We ran r²SCAN on N substituting for O in RuO2 (space group P42/mnm) (12.5% N) and found that its density of states within about 0.4 eV of the Fermi energy is 0.616 states/eV per atom.

When Cd3 Mg1 S2 Te4 Zn2 (space group #8) is calculated with GGA-PBEsol, the mean atomic volume is 28.2 Å³/atom.

When a Sn-for-Te substitution in rock-salt PbTe (space group #225) (substituted fraction x = 1/16) is calculated with GGA-PBEsol (remark: doubtful), the substitution energy is 1.78 eV.

When the (100) surface of MgGaAs (magnesium gallium arsenide) (space group #5) (11.1 Å thick film) is calculated with GGA-PBEsol, the γ_surf is 0.54 J m⁻².

We ran HSE on a neutral Ni self-interstitial in Ba₄NiO₆ (barium nickel oxide) (space group #167) (44-atom supercell) and found that its calculated maximum gap around the Fermi energy is 2.471 eV, its calculated electronic gap between occupied and empty levels is 2.471 eV, its M_tot per cell is 4 μB and its maximum atom-resolved spin moment is 1.557 μB.

When a neutral Pt-on-La antisite (next to 1 La, 12 Pt and 3 Zn) in La3Pt8Zn (space group Cm) (36-atom cell, from the pure elements) is calculated with r²SCAN, the formation enthalpy is 2.81 eV.

When a Nb-for-Cr substitution (8-fold site) in B1 Cr5 Si3 (space group #193) (substituted fraction x = 1/20) is calculated with r²SCAN (remark: doubtful), the M_tot per cell is 22.27 μB.

We ran PBEsol+D3(BJ) on the (110) surface of ordered HgS₀.₅Te₀.₅ (space group #122) (4.4 Å thick film) and found that its VBM depth below vacuum is 5.22 eV.

When a neutral H interstitial in VF3 (space group Pm-3m) (32-atom cell, F-rich) is calculated with MS1 (remark: doubtful: it includes the strain energy of another functional's geometry), the formation enthalpy is 2.42 eV.

When a Pd-for-Ag substitution (next to 5 Ag, 4 Sc and 1 Ti) in ScTiAg₄ intermetallic (space group #123) (substituted fraction x = 1/16) is calculated with MS0 (remark: doubtful: it includes the strain energy of another functional's geometry), the substitution energy is -0.97 eV.

When a sheet of WMo2S5Te is calculated with HSE (remark: doubtful), the CBM depth below vacuum is 3.49 eV.

When a neutral Sb self-interstitial in As1 In3 Sb2 (space group #8) (24-atom supercell) is calculated with HSEsol, the density of states within about 0.4 eV of the Fermi energy is 0.320 states/eV per atom.